* PdPt2Br6 [C2/c]: r2SCAN+rVV10 ⟨V_Bader⟩(Pd) 21.2 Å³, ⟨V_Bader⟩(Pt) 22.9 Å³, ⟨V_Bader⟩(Br) 29.5 Å³
* CsScCl2F2 [P4/mmm]: r2SCAN+rVV10 fluorine 2p occupation number per atom 5.6, centre of gravity of the occupied F 2p states with respect to the top of the valence band -3.28 eV
* Mg3Pd2Ga9 intermetallic [#71]: r2SCAN average volume per atom 17.0 Å³ per atom
* titanium tin selenide TiSnSe2 [#194]: r2SCAN spontaneous magnetization 0.084 T, DOS spin polarization at E_F 65 %
* Sr2Mg4InSn3 intermetallic [#115]: r2SCAN plasma energy 3.92 eV, RMS Fermi velocity 8.37 ×10⁵ m/s, product of electrical resistivity ρ and carrier mean free path λ 31.1 ×10⁻¹⁶ Ω m², smallest intraband plasma frequency 0.74 eV, maximum Drude plasma frequency 4.77 eV, figure of merit ρλ along the optimal transport axis 21.2 ×10⁻¹⁶ Ω m²
* Tm4Mn4Sn7 intermetallic [#139]: r2SCAN tin 5p occupation number per atom 3.1, centroid of the occupied Sn 5p PDOS (E_F = 0) -2.81 eV
* barium copper iron fluoride Ba2CuFe2F14 [#15]: r2SCAN+U spontaneous magnetization 0.30 T
* rubidium chromium chloride Rb3CrCl7 [#127]: r2SCAN+U+rVV10 average Bader charge of Rb 0.88 e, average Bader charge of Cr 1.71 e, average Bader charge of Cl -0.62 e